Crystal  Case  Method  Remark  Result
the reaction CH2C(C)CHO* → CH2C(C)CO* + H* on Ru(10-15)  -  optB88-vdW//rev-vdW-DF2  the same calculation in rev-vdW-DF2 missed its lab check  activation energy (Ea) relative to the adsorbed reactant state 0.66 eV
dehydrogenation of Hacac* to acac* and H* over Mo(110)  Hacac: acetylacetone (enol), acac: acetylacetonate  optB88-vdW//rev-vdW-DF2  the same calculation in rev-vdW-DF2 missed its lab check  activation energy (Ea) relative to the adsorbed reactant state 0.56 eV; apparent activation barrier, referenced to the gas-phase reactant -1.89 eV